Computed values

Within an optimally tuned hybrid (PBE-based), NaSbTe2 in R-3m is found to have a tuned share of exact exchange at short range of 21.6 % and a spread of the Wannier function that it's tuned on of 4.68 Å².
the cesium titanium fluoride Cs4TiF10 in C2 was studied in derived from DFT (r2SCAN), where its band gap of the r2SCAN run from which G0W0 starts equals 1.92 eV.
Within r²SCAN, Ti2WB2C2 in P-6m2 is found to have a bulk modulus of 290 GPa.
Ge2WO7 in P21/c was studied in r2SCAN+rVV10, where its computed least direct gap equals 1.95 eV.